Calculated properties

- YPdAl5 (space group P4/mmm), -0.5% uniaxial strain along [100]: r2SCAN meta-GGA density of states within about 0.2 eV of the Fermi energy 0.288 states/eV per atom, energy difference ΔE with respect to the unstrained lattice 0.270 meV/atom, longitudinal stress in uniaxial tension (+) or compression (−) -0.963 GPa
- Mn7 Ni3 (space group C2/m): HSE06 hybrid DFT (remark: not the ground state) density of states within about 0.2 eV of the Fermi energy 0.326 states/eV per atom, spin polarisation of the electronic states near the Fermi level -24.18 %, highest spin moment of any atom 3.684 Bohr magnetons